DFT results

According to HSE, Ag2InGaS4 (I-4) has a theoretical VBM–CBM gap of 1.85 eV. At the HSE level, beta-SnSe shows a theoretical VBM–CBM gap of 0.52 eV. Experiment gives SnSe (Pnma) a band gap of 0.9 eV (approximate). According to HSE, CaSc2S4 (Pnma) has a theoretical VBM–CBM gap of 2.26 eV. According to HSE, Cu2ZnSiTe2Se2 (C2) has a theoretical VBM–CBM gap of 1.45 eV. At the HSE level, orthorhombic CaSiN2 shows a theoretical VBM–CBM gap of 4.76 eV. As measured, it has an optical gap of 4.16 eV (orthorhombic, powder, diffuse reflection spectrum). According to r2SCAN+rVV10, Mg5Hf3 (P4/mmm) has a theoretical VBM–CBM gap of 0.00 eV. At the r2SCANh level, BaCaLaBiO6 (Cmme) (no spin) shows a theoretical VBM–CBM gap of 3.61 eV. According to HSE, Hg2SiS4 (I-42m) has a theoretical VBM–CBM gap of 2.22 eV. At the HSE level, NdBiO2Cl2 (P4mm) (remark: 4f levels left out) shows a theoretical VBM–CBM gap of 3.68 eV. At the HSE level, Ba4Sb2O9 (P63/m) shows a theoretical VBM–CBM gap of 4.90 eV. According to r²SCAN, Ba2NbO(PO4)2F (P21) has a theoretical VBM–CBM gap of 3.64 eV. At the HSE level, LiInSe2 (Pna21) shows a theoretical VBM–CBM gap of 2.66 eV. Experimentally, it has a band gap of 2.83 eV (298 K).